Computed values

| Crystal | Symmetry | Functional | Shear modulus [GPa] | Young's modulus [GPa] |
|---|---|---|---|---|
| BiScHfGeSe₆ | Pmn2₁, orthorhombic | r2SCAN+D4 | 17 | 42 |